- Cu2GaIr [#123]: r²SCAN N(E) within ~0.2 eV of EF 0.271 states/eV per atom, mean magnitude of the group velocity on the Fermi surface 6.567 10⁵ m/s
- Sb2Te [#129]: r2SCAN+rVV10 N(E) within ~0.2 eV of EF 0.407 states/eV per atom